Calculated properties

At the DFT-r2SCAN level, cadmium incorporated on the silver sublattice (13-fold site) in Ag2NiSn in P4/nmm, no. 129 (doped with 12.5% cadmium) shows a near-Fermi-level density of states (DOS, window half-width ≈ 0.4 eV) of 0.413 states/eV per atom. According to DFT-PBE, L10 NiPt(101) surface in P4/mmm, no. 123 (13.0-Å-thick slab) has a magnetic moment per atom of 0.6 μB/atom. At the DFT-PBE level, Zn3PbSn2As3P3 in Pmm2, no. 25 shows a density of 5.268 g/cm^3, a mean nearest-neighbour (NN) spacing of 2.478 Å, an average nearest-neighbor distance around P (CN = 4) of 2.509 Å and an average nearest-neighbor distance around As (CN = 4) of 2.576 Å. At the rVV10 level, C in R-3m shows a lattice constant a of 2.470 Å and a c lattice constant of 20.63 Å. At the DFT-r2SCAN level, LiGaO2(001) surface in I41/amd, no. 141 (10.7-Å-thick slab) (remark: doubtful: it includes the strain energy of another functional's geometry) shows a surface energy σ of 1.2 J/m². According to DFT-PBE, FePd(11-20) surface in R-3m, no. 166 (4.0-Å-thick slab) has a near-Fermi-level density of states (DOS, window half-width ≈ 0.2 eV) of 0.926 states/eV per atom, a DOS spin polarization near EF of -66.31 % and a maximum local spin moment of 2.956 μB. At the MACE-MPA-0 (machine-learned potential) level, selenium incorporated on the sulfur sublattice in demicheleite-(I) (BiSI) (substituted fraction x = 1/8) (remark: doubtful: it includes the strain energy of another functional's geometry) shows a substitutional energy of 0.0 eV. According to DFT-PBE, the (100) surface of LaIrSi3 in I4mm (6.4 Å film) has a mean nearest-neighbour (NN) spacing of 2.535 Å, a slab thickness d between the centres of the outermost atoms of 4.413 Å and a minimum distance between any two atoms of 2.320 Å.